First-principles data

Q: What does optB88-vdW//rev-vdW-DF2 give for OH_ads → H_ads + O_ads on tetragonal-phase MoSi2(112), Si-terminated (remark: the same calculation in rev-vdW-DF2 missed its lab check; the surface itself rearranges)?
A: The activation energy from the adsorbed reactant is 1.50 eV.

Task: estimate the optB88-vdW//rev-vdW-DF2 result for scission of surface-bound Al(CH3)Cl into surface-bound AlCl and CH3 on Rh(111) (remark: the same calculation in rev-vdW-DF2 missed its lab check).
Answer: activation energy from the adsorbed reactant 0.19 eV

Q: What does r2SCAN+rVV10//rev-vdW-DF2 give for the reaction acac* → CH3CCHC(CH3)O* + O* on Mo(110) (acac: acetylacetonate) (remark: the same calculation in rev-vdW-DF2 missed its lab check)?
A: The activation energy from the adsorbed reactant is 0.32 eV.

Q: What does RPBE//rev-vdW-DF2 give for CH3CH(CH3)OH* → CH3CH(CH2)OH* + H* on Ir(111)?
A: The activation energy from the adsorbed reactant is 0.91 eV and the transition-state energy relative to the gas-phase reactant is 0.95 eV.

Q: What does RPBE//rev-vdW-DF2 give for the elementary step *SiF2I → *SiF2 + *I on the Si/Ti-terminated (131) facet of TiSi2 (C54 structure, a < b < c)?
A: The activation energy from the adsorbed reactant is 0.04 eV.

Task: estimate the r2SCAN+rVV10//rev-vdW-DF2 result for CH2C(O)CHCCHC* → CHC(O)CHCCHC* + H* on Ru(0001) (remark: the same calculation in rev-vdW-DF2 missed its lab check).
Answer: activation energy from the adsorbed reactant 0.80 eV

Q: What does RPBE//rev-vdW-DF2 give for the reaction IrF2* → IrF* + F* on Al/Ir-terminated IrAl(110) (remark: the surface itself rearranges)?
A: The activation energy from the adsorbed reactant is 0.48 eV.

Q: What does r2SCAN+rVV10//rev-vdW-DF2 give for the reaction Al(acac)I2* → Al(acac)I* + I* on Al-terminated θ-CuAl2(001) (acac: acetylacetonate) (remark: the same calculation in rev-vdW-DF2 missed its lab check; an adsorbate has partly split)?
A: The activation energy from the adsorbed reactant is 0.03 eV.

Q: What does rev-vdW-DF2 give for the reaction TaCp(CO)4* → Ta(cyclo[CCHCHCHCH])(CO)4* + H* on Si-terminated TaSi2(10-12) (remark: this method missed its lab check; the surface itself rearranges)?
A: The activation energy from the adsorbed reactant is 0.97 eV and the transition-state energy relative to the gas-phase reactant is -0.22 eV.

Task: estimate the rev-vdW-DF2 result for the formation of MoNF2* and HF* from Mo(HF)NF2* on the Mo/N-terminated (001) facet of β-phase Mo2N (remark: this method missed its lab check).
Answer: activation energy from the adsorbed reactant 0.30 eV

Task: estimate the RPBE//rev-vdW-DF2 result for TiNBr3_ad → TiBr3_ad + N_ad on TiN(100) (mixed N and Ti termination) (remark: the saddle has no imaginary mode on a rigid slab).
Answer: activation energy from the adsorbed reactant 2.58 eV